LaCeIr2Ga6 [Amm2], +2% (001) biaxial strain, out-of-plane dimension fixed
functional: PBEsol
remark: without LO-TO splitting
highest zone-center phonon: 245 cm-1

MoAu3 [R-3m]
functional: r2SCAN
remark: without LO-TO splitting
highest zone-center phonon: 196 cm-1